First-principles data

Crystal & Symmetry & Functional & Remark & Density of states within about 0.4 eV of the Fermi level [states/eV per atom] \\
\hline
TiWS$_{2}$Se$_{2}$ & P3m1, #156 & DFT-LDA & - & 0.267 \\
Ga4Al2N3Sb3 & Cm & PBEsol+D3(BJ) & doubtful & 0.237 \\